First-principles data

Within r²SCAN, rhombohedral AlSc3O6 [No. 148] is found to have a volume of 11 Å³ per atom.